DFT results

formula  symmetry  system  theory  remark  result
Zr₇IrO₁₆  #1  -  r2SCAN  the magnetic order is undecided  largest atomic magnetic moment 0.48 μB; magnetic polarization J 0.04 T; energetic preference for ferromagnetism over the lowest-lying alternative ordering 0.0 meV per magnetic atom
ordered Mg₀.₅Zn₀.₅S  #33  -  HSE06  -  theoretical band-gap energy 4.03 eV
(116) SmNi₂P₂ surface  #139  spin polarisation off  r2SCAN  -  surface energy σ 1.23 J m-2
(111) Ni₃RhSi₈ surface  #221  -  RPBE  -  E_ads(H) from RPBE -0.02 eV
pyrite-type SnN₂  -  -  HSE06  -  theoretical band-gap energy 2.33 eV
(110) Ag₃In surface  #225  -  r2SCAN  -  E_vac − EF 4.41 eV
In3Se4  R-3m  -  r2SCAN  -  formation energy from the elements -0.65 eV/atom
PtTi₃N₂  #194  -  r2SCAN  -  G-modulus 115 GPa; tensile modulus 298 GPa
(010) ScTe₅ surface  #63  -  the study of adsorption in HSE06+D4 (starting from r2SCAN+rVV10's structures)  -  energy change on hydrogen adsorption using the HSE06 hybrid functional with Grimme's D4 dispersion 0.43 eV
Li2CaO2  P-3m1  -  a calculation of Eu²⁺'s light (r2SCAN+U ΔSCF and a learned potential's force constants)  -  Eu²⁺ emission bandwidth at 300 K 283 meV
(010) Y₄Mo₄O₁₁ surface  #55  -  r2SCAN  -  E_vac − EF 2.12 eV
Nd3Cu4Ge4  Immm  (121) surface  r2SCAN  -  surface energy σ 1.19 J m-2
Fe₅Ni  #65  -  r2SCAN  -  mass per unit volume 8.07 g/cm3; decomposition energy (negative if stable) 8 meV/atom; cohesive energy 4.70 eV/atom; total DOS at the Fermi energy 0.53 per eV per atom
LiSmS₂  #166  -  G0W0 with the Bethe-Salpeter equation (from r2SCAN)  -  lowest G₀W₀-BSE excitation energy at Q = 0 3.99 eV
calcite-type InBO₃  #167  Mg_In defect  the study of a defect (r2SCAN, against HSE06's band edges, with one trapped carrier's self-interaction removed)  -  E_f(defect) at EF = (EV + EC)/2 for the most favorable chemical potentials 0.49 eV
LiScBr₄  #13  -  r2SCAN+rVV10  -  theoretical offset of the lowest direct gap above the band gap Eg in a free-standing single layer 0.12 eV; ionisation energy of a free-standing layer 7.60 eV; vacuum level offset ΔE_vac between the two sides of an isolated layer 0.00 eV; theoretical band gap shift of the free-standing single layer relative to the bulk 0.17 eV; 2D magnetization M2D of a freestanding layer 0 μB per nm²
(120) Zr₂Ga₃ surface  #43  -  r2SCAN  -  E_vac − EF 4.33 eV
CuZnSb  #216  -  r2SCAN  -  mass per unit volume 7.51 g/cm3; cohesive energy 2.67 eV/atom; total DOS at the Fermi energy 0.254 per eV per atom
Ti2GeSi3  Pmmn  -  r2SCAN  -  mass per unit volume 4.77 g/cm3; decomposition energy (negative if stable) 38 meV/atom; cohesive energy 5.04 eV/atom; total DOS at the Fermi energy 0.22 per eV per atom
AgPS  #62  -  r2SCAN+rVV10  -  mean atomic volume 20.4 Å³/atom
HfZr₄N₆  #63  -  r2SCAN  -  surface energy γ of the lowest-energy face in its most stable termination at the nitrogen-rich limit 1.33 J m-2; WF of the most easily formed facet in its most stable termination at the nitrogen-rich chemical potential limit 3.92 eV
(131) TiNb₅C₅ surface  #8  slab: large  r2SCAN  -  E_ads(H) from r2SCAN -0.74 eV; E_ads(Cl) from r2SCAN -2.15 eV; E_ads(H) − E_ads(Cl) (r2SCAN) 1.41 eV
LaPd2O4  I41/a  neutral O vacancy  r2SCAN  -  ΔM_tot per vacancy 0.95 μB
BaCuScTe₃  #63  -  r2SCAN+rVV10  -  theoretical band-gap energy 0.42 eV